DFT results

Formula	Symmetry	Theory	Result
ScCoGa2	Pnma	r2SCAN meta-GGA	Sc 3d PDOS per atom integrated over occupied states 1.8; occupied Sc 3d band center relative to the Fermi level -2.06 eV; Co 3d PDOS per atom integrated over occupied states 8.0; occupied Co 3d band center relative to the Fermi level -1.65 eV; Ga 4s PDOS per atom integrated over occupied states 1.1; occupied Ga 4s band center relative to the Fermi level -6.98 eV
In3Ga4	I4/mmm	r2SCAN meta-GGA	colour parameter L* 97; CIELAB a* 0.00; b* value 0.00; colour coordinate C* (CIELAB) 0.00